## α-cristobalite SiO2(101) with 4.9 single silanols per nm², C atom (in a molecule with no bond to the surface; bonded to 3 H and Si) of intact adsorbed SiHMe(OEt)2, coverage 0.61 per nm²
PBEsol ΔSCF on r2SCAN+rVV10 geometries results
remark: not checked against measurements
core-level C 1s binding-energy shift (relative to C bonded to 3 H and Si in gaseous SiHMe(OEt)2): 0.13 eV